Calculated properties

The etch step (*Ge)2(*GeCl)GeCl + F(g) → (*Ge)2GeClF + *GeCl• (F• breaking the Ge-Ge dimer bond) on Ge(100)-(2×1):Cl with one Cl on each dimer atom (cell area 1.28 nm²) was studied in r2SCAN+rVV10 (remark: not checked against measurements), where its product energy with respect to the separated reactants equals -3.04 eV and its reaction energy relative to the separated reactants, at the most favorable site found equals -3.31 eV.

Antisite disorder in Cu2Al3 (P-3m1) (long-range order parameter 0.75, where 1 is ordered and 0 random) was studied in DFT-PBEsol (remark: a cell changed shape, which a film might not allow), where its root mean square deviation (RMSD) of atomic positions from the lattice sites equals 0.31 Å and its largest principal lattice strain in any cell vs. the perfect crystal at the same volume (±2 points) equals 5.2 %.

An O atom (neighbours Ga at 1.89 Å (which has 4 O), Zn at 1.93 Å (4 O), In at 2.02 Å (4 O); 3.0 Å from the defect) at an O vacancy with one H 4.1 Å away (charge 0; as H on metal; the missing O was bonded to 2 In, 1 Ga and 1 Zn; the metals nearest to the vacant site are In at 1.9 Å, In at 2.1 Å, Zn at 2.2 Å, Ga at 3.3 Å and Ga at 3.4 Å) in non-crystalline InGaZnO4 was studied in HSE06 on r2SCAN geometries (remark: a learned potential made the glass; it may ionize in a larger cell; this form is never the stable one in HSE06), where its site-projected s spin magnetisation (PAW sphere) equals 0.005 electrons and its p-orbital spin population in the atom's PAW sphere equals 0.051 electrons.

Within DFT-r2SCAN, N on O's site next to interstitial H in HfO2 (Pca21) (charge +2, at a 3-fold site of O, C1 symmetry, local vibrational mode: the 4th highest of 4, mainly a stretch of O-N) (remark: its lab check passed, but had no case like this; may lie within the host's longitudinal optical band) is found to have a harmonic wavenumber shift Δν for ¹⁵N-for-¹⁴N substitution at the defect's nitrogen atom of -12.1 cm-1 and a ¹⁶O → ¹⁸O isotope shift of the harmonic frequency for an O atom 1.50 Å from the defect N atom of -17.3 cm-1.

Within r2SCAN ΔSCF on r2SCAN+rVV10 geometries, a Cl atom (bonded to Zr, and to Ti of the surface; one of 3 alike) of intact adsorbed ZrCl4 on bare anatase TiO2(101) (coverage 0.86 per nm²) (remark: its lab check passed, but had no case like this) is found to have a Cl 2p3/2 binding energy (referenced to the vacuum level of the adsorbate-free surface, calibrated to one measured line) of 203.78 eV.

Within BEEF-vdW on rev-vdW-DF2 geometries, an ordered monolayer of the sulfonic acid C18H38O3S (R-SO3H → RSO3* + H*, R = octadecyl, H* on a surface anion) on uncoated AlN(10-10) substrate (2.59 molecules/nm², 2 per cell) (remark: this kind of calculation missed its lab check; such changes were mostly too negative) is found to have a Φ_coated − Φ_uncoated (step in E_vac at zero band bending) of -0.23 eV.

Arsenic at an interstitial site in rhombohedral LaAlO3 (#167) (lowest-energy structure on the migration pathway) was studied in DFT-PBEsol (remark: rough, as the host's stress is far from linear; depends on the cell's size; a rival form or path lies close; not checked against measurements), where its lowest principal value of the force dipole tensor at defect charge q = -1, Fermi level at the top of the valence band (positive when it dilates the crystal) equals 33.4 eV, its elastic dipole tensor, middle principal component, q = -1, EF at VBM, positive if the defect expands the lattice equals 36.9 eV and its largest principal value of the elastic dipole tensor in charge state -1 with the Fermi level at the VBM (positive for lattice expansion) equals 50.3 eV.

Within optB88-vdW//rev-vdW-DF2, the surface reaction SiCl4* → SiCl3* + Cl* over CoSi(100) (Co/Si termination) at an iPr-dad coverage of 0.6 per nm² (1.56 nm² cell, iPr-dad: 1,4-diisopropyl-1,4-diazabutadiene) (remark: the same calculation in rev-vdW-DF2 missed its lab check on clean surfaces' barriers; any barrier to entering the layer is left out; DFT didn't follow the whole path) is found to have a transition-state energy relative to the gas-phase reactant of -0.51 eV.

The band of the Si-O stretch of OH bonded to Si (mixed with the bend of OH bonded to Si; motion of the slab's own bonds; 5 modes per cell) at the reacting site before the step O-SiMe3* + AlMe3 → O-AlMe2* + SiMe4 (earlier: SiMe3(NMe2) binds at O-H and loses NMe2 as HNMe2) on (101)-oriented alpha-cristobalite SiO2 with 4.9 Q3 Si-OH surface sites per nm² (simulation cell of 1.6 nm²) was studied in r2SCAN+rVV10 (remark: such values missed their lab check in r2SCAN+rVV10), where its position of the band's lowest-lying mode in the harmonic approximation equals 894 cm-1 and its ω_harm (highest mode of the band) equals 976 cm-1.

Within PBEsol on r2SCAN+rVV10 geometries, anatase TiO2 with 4 Sb_Ti + 1 Ti vacancy per 16 f.u. (most favorable arrangement found, P1 symmetry, no external stress, a ≤ b in the ideal anatase frame) (remark: this method missed its lab check) is found to have an aa component of the electronic dielectric tensor of 5.64, a b-axis optical permittivity of 5.59 and a high-frequency dielectric constant along c of 5.42.

carbon substituting for oxygen together with added hydrogen near the amorphous Al2O3/amorphous In3GaZn2O8 interface (0.3 Å from interface 1 on the amorphous Al2O3 side) was studied in DFT-HSE06 (remark: one site in one model; the passivant doesn't stay bonded at the defect), where its net spin moment, q = +5 equals 0.00 μB.

the aqueous conversion of [MoO(C6H5O7)(H2O)2] (distorted octahedral, doublet, ligand bound by 1 alcohol O and 2 carboxyl O, protonated at carboxyl O) to [MoO(C6H6O7)(OH)(H2O)] (octahedral, doublet, ligand bound by 1 alcohol OH and 2 carboxyl O, protonated at carboxyl O and coordinated alcohol O) (balanced by liquid water; ligand, in any protonation state: citrate) was studied in r2SCAN-D4/SMD//B3LYP-D4 with no outer waters (remark: not checked against measurements), where its standard Gibbs free energy change at 25 °C equals -0.2 kJ/mol.

Within BEEF-vdW on rev-vdW-DF2 geometries, an ordered monolayer of the phosphonic acid C11H26NO3P (R-PO(OH)2 → RPO3H* + H*, R = 11-aminoundecyl, H* on a surface anion) on bare wurtzite ZnO(10-10) (2.98 molecules/nm², 1 per cell) (remark: this kind of calculation missed its lab check; such changes were mostly too negative) is found to have a Φ_coated − Φ_uncoated (step in E_vac at zero band bending) of -1.24 eV.

the elementary step CHCCHCHCHO* + O* → CHCCHCHCO* + OH* on Pt(111) was studied in r2SCAN+rVV10//rev-vdW-DF2 (remark: not checked against measurements), where its reaction energy for separately adsorbed reactants and products equals -0.64 eV.

the reaction MoCp2Cl2* → MoCpCl2* + (Cp)* on Mo(110) precovered with 5.7 CH3 per nm² (A = 1.75 nm²) was studied in harmonic transition-state theory on rev-vdW-DF2 (remark: this method missed its lab check on clean surfaces' barriers; any barrier to entering the layer is left out; no saddle, and the path may rise further; may be too fast, as any rise to the separated fragments isn't counted), where its log10 of the reactive sticking probability at 300 °C, assuming no blocking by the layer equals -0.5.

One Ar atom in glassy ZrSiO4 (at one cell's bottleneck, in a ring of 5 Zr, 4 Si and 9 O atoms, centred 1.83 Å from the nearest atom of the undisturbed glass, closest contact Ar to O 2.57 Å) was studied in r2SCAN+rVV10 (remark: a learned potential made the glass; bonds of the glass change), where its hopping distance for the barrier crossing equals 4.7 Å, its largest shift in position of a glass atom from before to after the hop equals 0.2 Å, its ETS − E(shallower site) for that single hop at coarser settings equals 1.05 eV and its energy barrier for that single jump from its lower-energy side at coarser settings equals 1.21 eV.

Within r2SCAN + T-matrix and Boltzmann transport, hydrogen at an interstitial site in zincblende GaSb (#216) (q = +1, defect density 1×10²⁰ cm⁻³, without phonon-carrier scattering) (remark: this method missed its lab check on dopants that give free carriers; the defect's scattering is probably a little low; rough, as an atom is too loosely held to be harmonic) is found to have an average inverse phonon lifetime due to defects at 0.5 THz of 0.031 ns⁻¹, an average inverse phonon lifetime due to defects at 1 THz of 0.87 ns⁻¹, an average inverse phonon lifetime due to defects at 1.5 THz of 38 ns⁻¹, an average inverse phonon lifetime due to defects at 2 THz of 21 ns⁻¹ and an average inverse phonon lifetime due to defects at 3 THz of 2.2 ns⁻¹.

Within DFT-HSE06, rhodium substituting for gallium in zincblende GaP (#216) is found to have a zero-phonon line (ZPL) for hole capture at q = -1 of 1.23 eV, a Franck-Condon shift dFC for capture of a hole by a center of charge -1 of 0.23 eV, a mean energy of the phonons coupled to hole capture by a centre of charge -1 of 30 meV, a lower bound to the Huang-Rhys S factor for hole capture at a centre in charge state -1 of 7.6, a classical hole capture barrier from the configuration coordinate diagram (initial charge -1) of 1.11 eV and a luminescence peak if a centre of charge -1 captures a hole radiatively of 1.00 eV.

Within DFT-r2SCAN, a Ga atom (with a share of the trapped electrons; neighbours O at 1.91, 1.98 and 1.99 Å; nearest metal Zn at 2.44 Å; 1.62 Å from the defect) at an O vacancy holding one H (charge -1; as H on metal; the missing O was bonded to 1 Ga and 3 Zn; nearest metals Ga at 1.6 Å, Zn at 1.8 Å, Zn at 2.1 Å, Zn at 2.7 Å and Ga at 3.2 Å) in gallium zinc oxide (amorphous, 1 Ga per 5 Zn) (remark: such values missed their lab check; a learned potential made the glass; metals trap two of the electrons, and in HSE06 such forms are almost never as stable as charge +1) is found to have a ⁷¹Ga NMR quadrupolar coupling parameter C_Q of -27.7 MHz and an asymmetry parameter η of the electric field gradient tensor of 0.69.

Within RPBE on r2SCAN geometries, manganese at an interstitial site in Ta (#136) (remark: not checked against measurements) is found to have an E_sol(Mn) vs. bulk Mn of 1.66 eV.

a single Nb adatom on clean GaN(10-10) was studied in DFT-PBEsol (remark: the same calculation in r2SCAN+rVV10 missed its lab check on metal adatoms; the adatom is metastable, as it's lower once it enters or rearranges the surface), where its adsorption energy referenced to the isolated gas-phase atom (negative if bound) equals -5.445 eV.

Within PBEsol on HSE06 geometries, Tc on Ge's site in rutile GeO2 (P42/mnm) (charge +2, spin 1/2, about D2h symmetry, nucleus: Ge with 6 O at 1.85 to 1.99 Å, 3.5 Å from the atom with the most spin, mean of 4 alike) (remark: the isotropic part lacks core polarization) is found to have an isotropic ⁷³Ge hyperfine constant of -5.39 MHz and a ⁷³Ge dipolar hyperfine constant T (A∥ = a_iso + 2T) of -0.34 MHz.

An arsenic–nitrogen defect pair (As_{C}–N_{C}) in C (#227) (charge +1, spin 1/2, about Cs symmetry, nucleus: C with 3 C at 1.48 to 1.49 Å, with the most spin) was studied in r2SCAN on HSE06 geometries, where its atomic spin population (Voronoi partitioning) equals 0.605 electrons.

Ge interstitial in a-Ta39Al14N47 (initial guess: largest voids, structure relaxed, mean across sites) was studied in DFT-r2SCAN (remark: this method missed its lab check; a learned potential made the glass; other atoms move most in some hops; some hops don't start from their lowest state; single hops understate the barrier to diffusion), where its lowest single-hop migration barrier equals 1.03 eV and its E_sol(TS) of the lowest-barrier hop, ref. bulk Ge equals 3.39 eV.